Ga3InTeSe3 [#156], iodine on the tellurium site (I_Te), 1/4 substitution
functional: DFT (LDA)
calculated gap between filled and empty levels: 0.000 eV

ordered In0.375Ga0.625Sb [#25]
functional: DFT-r2SCAN
calculated gap between filled and empty levels: 0.027 eV